Calculated properties

Q: What does transition-state theory on ωB97M-V//r2SCAN+rVV10 give for the reaction O-H* + MoOF4 → O-MoF4(OH)* on SiOCH, modeled as methylated amorphous SiO$_{2}$ with 2.8 Si-CH$_{3}$ and 1.4 OH per nm² (1.45 nm² cell, gas at 10 Pa) (remark: r2SCAN+rVV10 missed its lab check on sticking probabilities; a higher saddle may lie on the way; an unconfirmed saddle; one patch of a glass that a learned potential made; the product can fall back, so it assumes a further step that takes 1 s; the slab may have a lower form; with estimated vibrations)?
A: The log10 of the site-normalized net reaction rate in s⁻¹ at 150 °C, with competing channels neglected is -12.7, the log10 of the site-normalized net reaction rate in s⁻¹ at 250 °C, with competing channels neglected is -12.9, the log10 of the site-normalized net reaction rate in s⁻¹ at 350 °C, with competing channels neglected is -13.0 and the log10 of the site-normalized net reaction rate in s⁻¹ at 450 °C, with competing channels neglected is -13.1.

Task: estimate the transition-state theory on optB88-vdW//r2SCAN+rVV10 result for the reaction O-H* + MoOCl4 → O-MoOCl3* + HCl at a full inhibitor layer of acetylacetone (enol) (bound by Hacac + OH* → C5H7O2* + H2O; 3.6 per nm²), less one molecule per cell, on OH-terminated amorphous Al$_{2}$O$_{3}$ (7.2 OH nm⁻²) (1.11 nm² cell, gas at 10 Pa) (remark: not checked against measurements; from a constrained structure, not a true saddle; one patch of a glass that a learned potential made; the slab has a lower form; with estimated vibrations).
Answer: log10 of the site-normalized net reaction rate in s⁻¹ at 250 °C, with competing channels neglected 4.1, log10 of the site-normalized net reaction rate in s⁻¹ at 400 °C, with competing channels neglected 3.8 and log10 of the site-normalized net reaction rate in s⁻¹ at 550 °C, with competing channels neglected 3.3

Task: estimate the transition-state theory on r2SCAN+rVV10 result for the reaction MoO2Cl2 → MoO2Cl* + Cl* at a full inhibitor layer of 3-hexyne (bound by hexyne → C6H9* + ½ H2; 3.3 per nm²), less one molecule per cell, on clean Mo(110) (1.54 nm² cell, gas at 10 Pa) (remark: not checked against measurements; an unconfirmed saddle; other bonds change too; the product can fall back, so it assumes a further step that takes 1 s; with estimated vibrations).
Answer: log10 of the site-normalized net reaction rate in s⁻¹ at 250 °C, with competing channels neglected 1.2, log10 of the site-normalized net reaction rate in s⁻¹ at 400 °C, with competing channels neglected 0.9 and log10 of the site-normalized net reaction rate in s⁻¹ at 550 °C, with competing channels neglected 0.8

Task: estimate the transition-state theory on r2SCAN+rVV10 result for the reaction CF3C2H4SH → C3H4F3S* + H* (by S-H scission, on the surface's metal atoms) on clean TiN(100) (1.16 nm² cell, gas at 10 Pa) (remark: this method missed its lab check on sticking probabilities; a structure isn't fully relaxed; assumes that the H is carried off).
Answer: log10 of the site-normalized net reaction rate in s⁻¹ at 150 °C, with competing channels neglected 4.3, log10 of the site-normalized net reaction rate in s⁻¹ at 250 °C, with competing channels neglected 3.9, log10 of the site-normalized net reaction rate in s⁻¹ at 350 °C, with competing channels neglected 3.3 and log10 of the site-normalized net reaction rate in s⁻¹ at 450 °C, with competing channels neglected 2.8